formula	case	functional	remark	core-level C 1s binding-energy shift (relative to C bonded to 3 H and C in gaseous SiH2(NEt2)2) [eV]	initial-state part of the C 1s shift (relative to C bonded to 3 H and C in gaseous SiH2(NEt2)2) [eV]	final-state (screening) part of the C 1s shift (relative to C bonded to 3 H and C in gaseous SiH2(NEt2)2) [eV]
dehydrated amorphous SiO2 with strained, exposed Si sites and 1.4 free OH/nm²	C atom (in C4H12NSi; bonded to 3 H and C; one of 2 alike) of reacted SiH2(NEt2)2 (split into C4H12NSi (on O) and C4H10N (on Si)), at a coverage of 0.69/nm²	r²SCAN ΔSCF on r²SCAN+rVV10 geometries	not checked against measurements; one small patch, and a learned potential made the glass; the surface is metastable, as it has a lower form; other products may be lower	0.26	0.81	-0.55